Simulation summary

With r²SCAN + spin-orbit coupling, we obtain for FMgSbSr (space group P4/nmm, no. 129) a valence-band spin splitting of 0.00 meV, a valence-band linear Rashba/Dresselhaus spin-splitting coefficient of 0.00 eV Å, a conduction-band spin splitting of 0.00 meV and a spin-splitting coefficient α_CB of 0.00 eV Å.
With r²SCAN + spin-orbit coupling, we obtain for Ag2GeTe2Se (space group Cmc21) a valence-band spin splitting of 13 meV, a conduction-band spin splitting of 67 meV and a spin-splitting coefficient α_CB of 1.8 eV Å.
Calculations on CsTl(SeH)2 (space group I4/m) with r²SCAN + spin-orbit coupling yield a valence-band spin splitting of 0.00 meV, a valence-band linear Rashba/Dresselhaus spin-splitting coefficient of 0.00 eV Å, a conduction-band spin splitting of 0.00 meV and a spin-splitting coefficient α_CB of 0.00 eV Å.
Calculations on CORb (space group I4/mmm, no. 139) with r²SCAN + spin-orbit coupling yield a valence-band spin splitting of 0.00 meV, a valence-band linear Rashba/Dresselhaus spin-splitting coefficient of 0.00 eV Å, a conduction-band spin splitting of 0.00 meV and a spin-splitting coefficient α_CB of 0.00 eV Å.